First-principles data

| formula | system | theory | remark | mean ICOHP of the intact Al–Al back bonds before modification, for surface Al bonded to 1 F of the added atoms [eV] | bond-averaged ICOHP for intact back bonds from surface Al with 1 added F to neighboring Al, after modification [eV] |
|---|---|---|---|---|---|
| Al(111) slab, initially bare, with F surface coverage of 3.6 atoms per square nanometre | simulation cell with a 0.83 nm² cross-section parallel to the surface | r2SCAN+rVV10 | a rebuilt layer, which a real surface needn't reach; from a provisional projection | -1.97 | -1.77 |